Task: estimate the optB88-vdW result for monoclinic RbAg2AuS2 [C2/m] (ε_biax = -0.8% in the (010) plane) (remark: doubtful: it relaxed to a cell whose proportions differ from the given one's by over 8%).
Answer: volume 27 Å³ per atom